GW (G0W0@PBE) gives cubic LaAlO3 (space group Pm-3m) (+4.5% biaxial strain in the (111) plane, other dimensions held) a calculated lowest direct bandgap of 4.527 eV. Measurements on unstrained LaAlO3 (perovskite, R-3c) find a band gap of 5.6 eV.

r²SCAN predicts that CaZrAg2Pb2 (space group No. 189) has a ΔH_f of -0.3 eV/atom.

GGA-PBEsol predicts that an isolated sheet of MoSnSe4 has a mean density of states in a window of roughly ±0.2 eV centred on E_F of 0.571 states/eV per atom.

PBEsol+D3 predicts that an isolated sheet of ordered In0.5Ga0.5Se has a calculated lowest direct bandgap of 1.541 eV.

HSE06@PBE gives Rb2InAlSe4 (space group No. 121) a calculated lowest direct bandgap of 3.071 eV.

HSE06 predicts that Sn4GeSi3 (space group Pmm2) (-2.4% biaxial strain in the (010) plane) (remark: doubtful: the step to a band edge, which was taken from another method's bands, may not hold here) has a calculated band gap of 0.2 eV.

PET-OMat-S (machine-learned potential) gives Mn3S2Se (space group No. 119) (remark: not the ground state; without LO-TO splitting) a highest-frequency Γ mode without LO–TO splitting of 278 1/cm.

r²SCAN predicts that GaIn4P4As (space group R3m) has a ΔH_f of -0.4 eV/atom.

GW (G0W0@PBE) predicts that 4H-SiC (space group P63mc) (+4.5% biaxial strain in the (0001) plane) has a calculated band gap of 2.6 eV. In the lab, unstrained SiC (4H, P63mc) shows a band gap of 3.26 eV (indirect).

GGA-PBEsol predicts that YInN2 (space group No. 12) (+2% [100] uniaxial strain) has a cell volume per atom of 14 A^3/atom.

HSE06@PBE gives a sheet of GeTe a calculated lowest direct bandgap of 1.031 eV.

GGA-PBEsol predicts that Cd2InVO6 (space group C2/m) (+2% uniaxial strain along [001], other dimensions held) has an average nearest-neighbor distance of 1.980 angstrom, a min. In–1NN distance of 2.164 angstrom and a first-shell In bond distance (max.) of 2.201 angstrom.